Computed values

* ZnTe (space group F-43m) doped with 5.6×10²⁰ cm⁻³ N occupying 3.12% of the Te sublattice, periodic array of neutral dopants, at the undoped r2SCAN+rVV10 lattice, no spin-orbit coupling: TASK on r2SCAN geometries (remark: not checked against measurements) energy of the lowest split conduction-band-edge level in the doped crystal relative to the undoped edge -0.565 eV, spectral weight carried by the lowest level arising from the conduction-band-edge splitting 51 %, conduction band edge shift ΔE$_{c}$ on doping (second-lowest split level) 0.182 eV, CB-edge spectral weight in the 2nd-lowest split level 40 %
* InSb (space group F-43m) doped with 4.5×10²⁰ cm⁻³ C occupying 3.12% of the In sublattice, periodic array of neutral dopants, at the undoped r2SCAN+rVV10 lattice, no spin-orbit coupling: TASK on r2SCAN geometries (remark: not checked against measurements; its carriers are neither clearly free nor bound; the conduction band edge is ill-defined) energy of the lowest split conduction-band-edge level in the doped crystal relative to the undoped edge -0.686 eV, spectral weight carried by the lowest level arising from the conduction-band-edge splitting 50 %, conduction band edge shift ΔE$_{c}$ on doping (second-lowest split level) 0.435 eV, CB-edge spectral weight in the 2nd-lowest split level 40 %
* 2H-MoS$_{2}$:Sb (P63/mmc, [Sb] = 7.7×10²⁰ cm⁻³, 2.08% of S sites), bulk layered crystal, periodic array of neutral dopants, at the undoped r2SCAN+rVV10 lattice, no spin-orbit coupling: r2SCAN on r2SCAN+rVV10 geometries (remark: not checked against measurements) energy of the lowest split conduction-band-edge level in the doped crystal relative to the undoped edge -0.008 eV, spectral weight carried by the lowest level arising from the conduction-band-edge splitting 87 %, conduction band edge shift ΔE$_{c}$ on doping (second-lowest split level) 0.116 eV, CB-edge spectral weight in the 2nd-lowest split level 9 %
* 3C-SiC crystal (F-43m) with 1.5×10²¹ sulfur atoms per cubic centimeter incorporated on 3.12% of its carbon sites, periodic array of neutral dopants, at the undoped r2SCAN lattice, no spin-orbit coupling: TASK on r2SCAN geometries (remark: not checked against measurements) energy of the lowest split conduction-band-edge level in the doped crystal relative to the undoped edge -0.635 eV, spectral weight carried by the lowest level arising from the conduction-band-edge splitting 33 %, conduction band edge shift ΔE$_{c}$ on doping (second-lowest split level) -0.049 eV, CB-edge spectral weight in the 2nd-lowest split level 66 %
* ZnTe (space group F-43m) doped with 2.8×10²⁰ cm⁻³ Br occupying 1.56% of the Te sublattice, periodic array of neutral dopants, at the undoped r2SCAN+rVV10 lattice, no spin-orbit coupling: r2SCAN meta-GGA (remark: not checked against measurements) energy of the lowest split conduction-band-edge level in the doped crystal relative to the undoped edge -0.139 eV, spectral weight carried by the lowest level arising from the conduction-band-edge splitting 76 %, conduction band edge shift ΔE$_{c}$ on doping (second-lowest split level) 0.189 eV, CB-edge spectral weight in the 2nd-lowest split level 21 %
* 2H-MoSe$_{2}$:Hf (P63/mmc, [Hf] = 6.7×10²⁰ cm⁻³, 4.17% of Mo sites), bulk layered crystal, periodic array of neutral dopants, at the undoped r2SCAN+rVV10 lattice, no spin-orbit coupling: LAK on r2SCAN+rVV10 geometries (remark: not checked against measurements; its carriers are neither clearly free nor bound) energy of the lowest split conduction-band-edge level in the doped crystal relative to the undoped edge -0.009 eV, spectral weight carried by the lowest level arising from the conduction-band-edge splitting 41 %, conduction band edge shift ΔE$_{c}$ on doping (second-lowest split level) 0.082 eV, CB-edge spectral weight in the 2nd-lowest split level 54 %
* GaSb (F-43m) with C on 3.12% of the Sb sites (5.5×10²⁰ cm⁻³), periodic array of neutral dopants, at the undoped r2SCAN+rVV10 lattice, no spin-orbit coupling: TASK on r2SCAN geometries (remark: not checked against measurements; the conduction band edge is ill-defined) energy of the lowest split conduction-band-edge level in the doped crystal relative to the undoped edge -0.415 eV, spectral weight carried by the lowest level arising from the conduction-band-edge splitting 57 %, conduction band edge shift ΔE$_{c}$ on doping (second-lowest split level) 0.212 eV, CB-edge spectral weight in the 2nd-lowest split level 36 %
* heavily C-doped InAlP$_{2}$ (P-4m2) with 6.25% substitution on the Al sublattice (6.8×10²⁰ cm⁻³), ordered alloy, periodic array of neutral dopants, at the undoped r2SCAN lattice, site symmetry m, no spin-orbit coupling: LAK on r2SCAN geometries (remark: not checked against measurements; another form is close in energy, and other methods may prefer it) energy shift of the lowest minority-spin split CBM level relative to the undoped host -0.667 eV, minority-spin CB edge spectral weight in the lowest split component 8 %, energy shift on doping of the second-lowest component of the split conduction band minimum in the minority-spin channel -0.043 eV, share of the conduction-band-edge spectral weight in its second-lowest split component (minority spin) 9 %, minority-spin doping-induced shift of the third-lowest split conduction band edge level 0.082 eV, minority-spin spectral weight of the third-lowest split conduction-band-edge level 40 %
* cubic SrTiO$_{3}$ (Pm-3m) containing 1.0×10²¹ cm⁻³ substitutional Si on Ti sites (6.25% site fraction), periodic array of neutral dopants, at the undoped r2SCAN lattice, no spin-orbit coupling: r2SCAN meta-GGA (remark: not checked against measurements) energy of the lowest split conduction-band-edge level in the doped crystal relative to the undoped edge 0.029 eV, spectral weight carried by the lowest level arising from the conduction-band-edge splitting 89 %, conduction band edge shift ΔE$_{c}$ on doping (second-lowest split level) 0.218 eV, CB-edge spectral weight in the 2nd-lowest split level 7 %